DFT results

r²SCAN+rVV10 gives the reaction Si-CH3 + H2S → Si-SH + CH4 of one molecule with one Si-CH3 bond in methylated silica glass (SiCOH) with three Si atoms for every two methyl groups (simulation cell Si₂₇C₁₈O₄₅H₅₄) (one typical bond, r = 1.84 Å, θ(Si–C–X) = 111°/111°/111°, nearest neighbors of attacked Si: 3 O and 1 C, of leaving C: 3 H and 1 Si) (remark: the glass is a bond-switching model) a zero-point correction to the energy of the molecule beside the bond before it reacts (relative to the free gas and the empty glass) of 0.08 eV, a zero-point correction to the transition-state energy (relative to the free gas and the empty glass) of 0.01 eV and a zero-point correction to the reaction energy (from the free gas and the empty glass, with the by-product removed to the gas) of 0.07 eV.